DFT results

surface of dried amorphous SiO2, with exposed Si atoms under strain and 1.4 free OH per square nanometre, O atom (bonded to O and Si of the surface) of adsorbed atomic O, surface coverage 0.69 nm⁻² by PBEsol ΔSCF on r2SCAN+rVV10 geometries (remark: its lab check passed, but had no case like this; one small patch, and a learned potential made the glass; the surface is metastable, as it has a lower form; a bond of the surface opens; less sure, as electrons probably drifted into a level that the hole pulls down) → core-level O 1s binding energy (from the vacuum level of the adsorbate-free surface, calibrated to one measured line) 539.44 eV, core-level O 1s binding-energy shift (relative to the substrate's own line) 1.26 eV
amorphous Al2O3 with 7.2 OH per nm², O atom (bonded to H and C; donating an H bond to O) of intact adsorbed HCOOH, coverage 0.90 per nm² by PBEsol ΔSCF on r2SCAN+rVV10 geometries (remark: one small patch, and a learned potential made the glass; the surface is metastable, as it has a lower form; at best metastable, as a reacted form is lower; less sure, as electrons probably drifted into a level that the hole pulls down) → core-level O 1s binding energy (from the vacuum level of the adsorbate-free surface, calibrated to one measured line) 539.52 eV, core-level O 1s binding-energy shift (relative to the substrate's own line) 3.47 eV
clean (-111)-oriented monoclinic HfO2 surface by PBEsol ΔSCF on r2SCAN+rVV10 geometries (remark: its lab check passed, but had no case like this) → core-level O 1s binding energy (interior line, about 4 Å deep, from the vacuum level, calibrated to one measured line) 535.65 eV
Si0.5Ge0.5(100)-(2×1) with the dangling bond of every dimer atom saturated by one H, O atom (in C4H12HfO4; bonded to C and Hf; O-C 1.40 Å, O-Hf 1.92 Å; one of 2 alike) of reacted Hf(OMe)4 (inserted into a surface Ge-Si bond), surface coverage 0.82 nm⁻² by r2SCAN ΔSCF on r2SCAN+rVV10 geometries (remark: its lab check passed, but had no case like this; one random arrangement of the alloy; other products may be lower) → core-level O 1s binding energy (from the vacuum level of the adsorbate-free surface, calibrated to one measured line) 536.48 eV
a-InGaZnO4 functionalized with OH at 6.9 groups/nm², surface O atom (bonded to H and Ga, and to In of the adsorbate; 0.4 Å below the adsorbate-free surface's top heavy atom) beside intact adsorbed InCp, surface coverage 0.86 nm⁻² by r2SCAN ΔSCF on r2SCAN+rVV10 geometries (remark: its lab check passed, but had no case like this; one small patch, and a learned potential made the glass; the surface is metastable, as it has a lower form; partly dissociated, with a bond stretched by over 18%) → core-level O 1s binding energy (from the vacuum level of the adsorbate-free surface, calibrated to one measured line) 536.85 eV, core-level O 1s binding-energy shift (relative to the substrate's own line) 2.30 eV, initial-state part of the O 1s shift (relative to the substrate's own line) 1.12 eV, final-state (screening) part of the O 1s shift (relative to the substrate's own line) 1.18 eV